{"formula": "one zinc atom incorporated on the platinum sublattice of PtSi at 4.0 Å below the silicon-terminated (011) face", "case": "c > a > b cell setting", "xc": "r2SCAN+rVV10 on rescaled rev-vdW-DF2 geometries", "remark": "the same calculation in rev-vdW-DF2 missed its lab check on pure metals", "substitution energy E_sub (Zn on the Pt site, elemental solid reference states) [eV]": 2.22}